First-principles data

Compound  Space group  System  Theory  RPBE-calculated hydrogen adsorption energy ΔE_H* [eV]  RPBE-calculated oxygen adsorption energy ΔE_O* [eV]  Hydrogen adsorption energy minus oxygen adsorption energy calculated with the RPBE functional [eV]
RhGa3  Cmcm  (110) surface  RPBE  0.01  0.39  -0.38